Within DFT-LDA, NaLiAg₂Te₂ in No. 164 is found to have an electron band mass of 0.06 m_e.

Within DFT-LDA, manganese sulfide in No. 36 (-1.5% uniaxial strain along [100]) (remark: doubtful) is found to have an electron band mass of 1.32 m_e.

YScTa₂O₈ in No. 3 (+0.8% uniaxial strain along [010]) was studied in GGA-PBE (remark: doubtful), where its electron band mass equals 1.79 m_e.

cubic lead hafnate was studied in DFT-LDA, where its electron band mass equals 0.27 m_e.

PbZnSeTe in No. 156 was studied in GGA-PBE, where its electron band mass equals 0.32 m_e.

Within r²SCAN, a 2D sheet of W₃S₅Se (+2.25% uniaxial strain along a shortest lattice vector) is found to have an electron band mass of 0.30 m_e.

SnCSi2O8 in C2 (-1.5% biaxial strain in the (001) plane) was studied in SCAN, where its electron band mass equals 0.66 m_e.

Al₂ScN₃ in No. 156 (+1.5% uniaxial strain along [1-100]) was studied in AM05, where its electron band mass equals 0.82 m_e.